Computed values

formula & method & remark & D_0 [eV] \\
\hline
VI$_{4}$ → VI$_{3}$ + I (gas phase) & ωB97M-V//ωB97X-D3(BJ) & not checked against measurements; unsure, as CCSD(T) disagrees & 1.38 \\
gas-phase dissociation AlCl2(OMe) → AlCl2 + OCH3 & ωB97M-V//ωB97X-D3(BJ) & not checked against measurements & 4.84 \\